When PtAl2 in Fm-3m (fluorite-type structure, under a constant hydrostatic pressure of 8 GPa, in shear on (001) along [110], other stresses relaxed, stress and strain counted from the hydrostatic state) is calculated with r2SCAN (remark: past the first instability in r2SCAN), the strain normal to the shear plane at 30.5% shear strain is -13.4 %, the strain normal to the shear plane at 31.5% shear strain is -14.3 % and the strain normal to the shear plane at 32.4% shear strain is -15.7 %.
When ordered C-for-P substitution (1 per 8 P sites) in InP in F-43m (charge-neutral In8P7C cell with F-43m symmetry, sheared on the (111) plane in the [11-2] direction, remaining stresses relaxed to zero) is calculated with r2SCAN, the strain normal to the shear plane at 38.5% shear strain is -2.1 %.
When cubic SiC in F-43m ((111) equi-biaxial tensile straining with free Poisson relaxation perpendicular to the plane) is calculated with r2SCAN, the out-of-plane strain at 12% biaxial strain is -1.7 %, the out-of-plane strain at 14% biaxial strain is -1.9 %, the out-of-plane strain at 16% biaxial strain is -2.1 %, the out-of-plane strain at 18% biaxial strain is -2.2 %, the out-of-plane strain at 20% biaxial strain is -2.4 % and the out-of-plane strain at 22% biaxial strain is -2.6 %.
When hexagonal CdS in P63mc (wurtzite, (0001)[2-1-10] shear, all other stress components relaxed) is calculated with r2SCAN, the strain normal to the shear plane at 21% shear strain is -0.1 %, the strain normal to the shear plane at 24.5% shear strain is -0.4 %, the strain normal to the shear plane at 28% shear strain is -0.7 %, the strain normal to the shear plane at 29.8% shear strain is -0.8 % and the strain normal to the shear plane at 31.5% shear strain is -1.1 %.
When ordered P-for-Ge substitution (1 per 16 Ge sites) in Ge in Fd-3m (charge-neutral Ge15P cell with F-43m symmetry, sheared on the (111) plane in the [11-2] direction, remaining stresses relaxed to zero) is calculated with r2SCAN, the strain normal to the shear plane at 1.4% shear strain is 0.1 %, the strain normal to the shear plane at 3.5% shear strain is 0.3 %, the strain normal to the shear plane at 7% shear strain is 0.6 %, the strain normal to the shear plane at 10.5% shear strain is 0.7 %, the strain normal to the shear plane at 14% shear strain is 0.8 % and the strain normal to the shear plane at 17.5% shear strain is 0.9 %.
We ran r2SCAN on NbAl3 in I4/mmm (D022 structure, in shear on (110) along [1-11], other stresses relaxed) and found that its strain normal to the shear plane at 1.4% shear strain is 0.0 %, its strain normal to the shear plane at 3.5% shear strain is 0.0 %, its strain normal to the shear plane at 7% shear strain is 0.1 %, its strain normal to the shear plane at 10.5% shear strain is 0.1 %, its strain normal to the shear plane at 14% shear strain is 0.2 % and its strain normal to the shear plane at 17.5% shear strain is 0.3 %.
We ran r2SCAN on cubic Mo3Al in Pm-3n (Cr3Si-type crystal, [110] shear loading on (001), cell otherwise free to relax) and found that its strain normal to the shear plane at 21% shear strain is 1.4 %, its strain normal to the shear plane at 24.5% shear strain is 1.8 %, its strain normal to the shear plane at 28% shear strain is 2.3 %, its strain normal to the shear plane at 31.5% shear strain is 2.7 %, its strain normal to the shear plane at 35% shear strain is 3.1 % and its strain normal to the shear plane at 38.5% shear strain is 4.1 %.
We ran r2SCAN on hexagonal NbSi2 in P6222 (C40 structure, (0001)[-12-10] shear, all other stress components relaxed) and found that its strain normal to the shear plane at 21% shear strain is 2.3 %, its strain normal to the shear plane at 21.4% shear strain is 2.3 %, its strain normal to the shear plane at 21.9% shear strain is 2.4 %, its strain normal to the shear plane at 22.3% shear strain is 2.5 %, its strain normal to the shear plane at 22.8% shear strain is 2.4 % and its strain normal to the shear plane at 24.5% shear strain is 1.6 %.